| compound | symmetry | functional | remark | E_mix (ref. MgTe and MgS, both F-43m) [meV/atom] |
|---|---|---|---|---|
| monoclinic Mg2TeS | No. 8 | HSE06 | doubtful: it includes the strain energy of another functional's geometry | 35.49 |